According to r²SCAN+rVV10, a surface Si atom (bonded to 3 Si, and to C of the adsorbate; 0.1 Å above the adsorbate-free surface's top heavy atom) beside reacted C2H4 (turned into C2H5 (with H from the slab, on Si)) on H–Si(110) (one Si–H bond per top-layer atom) (surface coverage 0.80 nm⁻²) (remark: other products may be lower) has a shortest Si–Si bond length of 2.35 Å, a largest bonded Si–Si distance of 2.37 Å and a Si–C(ads) bond length of 1.90 Å.